{"formula": "Pb2InTe2Br", "sg": "Cmcm", "xc": "r2SCAN+rVV10", "theoretical density [g/cm3]": 7.10, "energy above the convex hull of competing phases [meV/atom]": 58, "atomisation energy per atom [eV/atom]": 3.08}
{"formula": "Na4RuH6", "sg": "P4/mnc", "xc": "r2SCAN", "theoretical density [g/cm3]": 2.27, "energy above the convex hull of competing phases [meV/atom]": 15, "atomisation energy per atom [eV/atom]": 2.57}
{"formula": "magnesite (MgCO3)", "sg": "R-3c", "xc": "r2SCAN", "theoretical density [g/cm3]": 3.02, "energy above the convex hull of competing phases [meV/atom]": -150, "atomisation energy per atom [eV/atom]": 5.78, "measured": "density 2.96 g/cm³ (hexagonal, 293 K), cohesive energy 2707.7 kJ/mol (298 K)"}
{"formula": "Ba5Ga2", "sg": "Ibam", "xc": "r2SCAN+rVV10", "theoretical density [g/cm3]": 4.85, "energy above the convex hull of competing phases [meV/atom]": 17, "atomisation energy per atom [eV/atom]": 2.74, "electronic density of states at the Fermi level N(E_F) [per eV per atom]": 0.16}
{"formula": "Mg4MnTaN6", "sg": "Fdd2", "xc": "r2SCAN", "theoretical density [g/cm3]": 5.81, "energy above the convex hull of competing phases [meV/atom]": 89, "atomisation energy per atom [eV/atom]": 4.88, "electronic density of states at the Fermi level N(E_F) [per eV per atom]": 0.38}
{"formula": "ScNbC2", "sg": "I4_1/amd", "xc": "r2SCAN", "theoretical density [g/cm3]": 5.74, "energy above the convex hull of competing phases [meV/atom]": 15, "atomisation energy per atom [eV/atom]": 7.14, "electronic density of states at the Fermi level N(E_F) [per eV per atom]": 0.14}
{"formula": "TiCuSi", "sg": "Pnma", "xc": "r2SCAN", "theoretical density [g/cm3]": 5.68, "energy above the convex hull of competing phases [meV/atom]": -41, "atomisation energy per atom [eV/atom]": 4.98, "electronic density of states at the Fermi level N(E_F) [per eV per atom]": 0.56}
{"formula": "Hf5Ir2Cu3AlSn4", "sg": "Cmc2_1", "xc": "r2SCAN", "theoretical density [g/cm3]": 11.68, "energy above the convex hull of competing phases [meV/atom]": 76, "atomisation energy per atom [eV/atom]": 5.46, "electronic density of states at the Fermi level N(E_F) [per eV per atom]": 0.14}